First-principles data

YRh3Sn2 (P6mm), Bi substituting for Sn, 1 in 12 | PBEsol | density of states within about 0.4 eV of the Fermi level 0.329 states/eV per atom
SnGeSi3 (C2/m), neutral Si vacancy (next to 1 Ge and 3 Sn), 30-atom cell | r2SCAN | density of states within about 0.4 eV of the Fermi level 0.186 states/eV per atom
Zr5Te4 (I4/m, no. 87), Ta(Zr) defect (12-fold site), 10% Ta doping | HSE06 | density of states within about 0.4 eV of the Fermi level 0.429 states/eV per atom
TlYSeTe (P-6m2, no. 187), Se(i)⁰ defect, 32-atom host supercell | evGW0@r²SCAN | calculated widest gap near the Fermi level 1.359 eV | calculated gap between filled and empty levels 1.359 eV
Ag4AuPd (C2/m, no. 12), (100) facet, 17.0 Å thick | PBEsol | work function 4.36 eV
Mg3SrBa2O6 (C2, no. 5) | mBEEF | energy of mixing from BaMgO2 and SrMgO2 in the P3121 structure 3.409 meV/atom
AuV5 (Cmmm, no. 65) | PBEsol | density of states within about 0.2 eV of the Fermi level 0.942 states/eV per atom | shear modulus (Hill average) 76.23 GPa | Young's modulus (Hill average) 203.2 GPa | Poisson's ratio (Hill average) 0.333 | longitudinal speed of sound in a polycrystal 5.744 km/s | transverse speed of sound in a polycrystal 2.873 km/s
AlNiRu2Ti2 (P3m1, no. 156), Ni(Al)⁰ defect, 36-site supercell, all Δμ = 0 relative to the elemental phases | r²SCAN+rVV10 | formation energy 1.35 eV
CsPbAs (R3m), (010) surface, 19.6 Å film | SG4 | electron affinity 2.21 eV
Si13C (Imm2, no. 44), Va(Si)⁰ defect (site 3 of 7), 28-atom simulation cell, C-rich chemical potentials | LDA (remark: doubtful: it includes the strain energy of another functional's geometry) | formation energy 3.95 eV
Tl2PdF6 (Fm-3m, no. 225), Sn(Tl) defect, site fraction 1/8 | LDA | net spin moment of the cell 1 μB | largest spin moment on one atom 0.568 μB
AlFeCo2 (Fm-3m, no. 225), Ir(Co) defect, site fraction 1/16 | TM (remark: doubtful: it includes the strain energy of another functional's geometry) | substitution energy -0.16 eV